DFT results

B2 RuAl (Pm-3m), +3% shear strain between [001] and [110] / PET-MAD-S 1.6 (machine-learned potential) / E_strain 4.751 meV/atom / shear stress 3.793 GPa
Ga₄BPAs₄ (Imm2, orthorhombic), under biaxial strain of +1% in the (100) plane / DFT-HSE06 / V/N 20.6 A^3/atom
Mn2Pd3Al (P4mm) / PET-OMat-S (machine-learned potential) / lowest optical phonon frequency at Γ (imaginary shown as negative) 90.73 cm-1
MgY₃Sn₂ (P4/mmm, tetragonal) / vdW-DF2 / ΔHf -0.37 eV per atom
Fe₂As₂N₃Br₃ (P1, triclinic) / DFT-r2SCAN (remark: doubtful: it includes the strain energy of another functional's geometry) / ΔHf 0.00 eV per atom
Zr₃Sb₄ (I4/mmm, tetragonal) / DFT-PBEsol / ΔHf -0.64 eV per atom
Ta₂HfVC₃ (Cm, monoclinic) / DFT-PBEsol / V/N 12.1 A^3/atom
ZrMo2C2 (Immm) / DFT-HSE06 / DOS near EF (about ±0.2 eV) 0.428 states/eV per atom